Ge3Si11 (R3m), neutral Ge vacancy (next to 4 Ge), 42-atom cell by HSE06 (remark: doubtful: the moment doesn't fit the electron count, so bands are partly filled on this k-mesh) -> theoretical gap between filled and empty levels 0.000 eV, net spin moment of the cell 1 μB, largest spin moment on one atom 0.132 μB
bcc Fe (Im-3m), (111) surface, 4.0 Å film by PBEsol (remark: doubtful) -> density of states within about 0.2 eV of the Fermi level 1.067 states/eV per atom, spin polarisation near the Fermi level -24.65 %
ordered Ga0.2Al0.8Sb (Imm2), neutral antimony self-interstitial, 30-atom supercell, referenced to the pure elements by SCAN (remark: doubtful: it includes the strain energy of another functional's geometry) -> formation energy 3.21 eV
NbTaO5 (Pm), neutral tantalum self-interstitial, simulation box of 28 atoms by LDA (remark: doubtful: the moment doesn't fit the electron count, so bands are partly filled on this k-mesh) -> net spin moment of the cell 0.850 μB, largest spin moment on one atom 0.116 μB
Mo2W5(100) (Fmmm), 7.9 Å thick by r2SCAN -> surface energy 4.05 J/m2
In3GaSe3S (P3m1), Si substituting for Ga, 1 in 4 by vdW-DF-C09 -> theoretical gap between filled and empty levels 0.000 eV
hcp Li(0001), 10.2 Å thick by MEAM (force field) -> surface energy 0.37 J/m2
Na4H3F (Pm-3m) by PW91 -> hole mass (harmonic mean over directions) 1.508 m_e, shear modulus (Hill average) 21.52 GPa, Young's modulus (Hill average) 51.56 GPa, highest zone-centre vibration of the computed cell 839.4 cm⁻¹, energy of mixing from NaF and NaH in the Fm-3m structure 5.335 meV/atom, Poisson's ratio (Hill average) 0.198
Ti2TaHfO8 (Cmm2) by MACE-MPA-0 (machine-learned potential) -> volume 11.6 Å³/atom
FeNiCo2 (P4/mmm) by LDA (remark: doubtful: it includes the strain energy of another functional's geometry) -> energy of mixing from Ni3Fe and Co3Fe in the Pm-3m structure 9.951 meV/atom
ordered Sn0.5Si0.5O2 (Cmmm), neutral silicon on the tin site, biaxial ε∥ = -1.5% on (010) ≡ {110}_tet, 24 atoms/cell, μi from the pure elements by PBEsol (remark: doubtful) -> formation energy -3.30 eV
Nb2TaCN2 (I4mm), (110) surface, 4.4 Å film by LDA -> work function 3.76 eV